First-principles data

| Formula | Space group | Case | Functional | Total magnetic moment per cell [μB] | Largest on-site spin moment [μB] |
|---|---|---|---|---|---|
| m-HfO2 | - | La_Hf, 1 in 8 | PBE | 1 | 0.375 |
| MgO | Fm-3m | N_O, 1 in 27 | PBE | 0.999 | 0.443 |